Simulation summary

## low-cristobalite SiO2(101) carrying 4.9 single (Q³) SiOH groups per 100 Å², reaction O-H* + SnBr4 → O-SnBr3* + HBr (first ligand exchange), simulation box cross-sectional area: 1.63 nm2
rev-vdW-DF2//r2SCAN+rVV10 results
remark: r2SCAN+rVV10 missed its lab check on barriers
barrier height ΔE‡ referenced to the adsorbed reactant state: 0.77 eV
transition-state energy relative to the separated reactants: 0.25 eV
activation barrier for the reverse reaction, starting from the adsorbed products: 0.23 eV
overall barrier height including desorption, max(Ej − Ei) over all states i and later states j: 1.03 eV